First-principles data

1. tetragonal Cu2ZnZrSe4 (space group I-42m), strained +3% in shear between [001] and [100]: r2SCAN lowest optical phonon at the zone centre (negative if imaginary) 52.05 cm⁻¹
2. trigonal YGeTe3 (space group P-31m): rVV10 hole mass (harmonic mean over directions) 0.437 m_e
3. Au3As (space group Pm-3m): HSE06 energy of formation 0.29 eV per atom
4. TaNbAs2 (space group Pc): r2SCAN energy of formation -0.72 eV per atom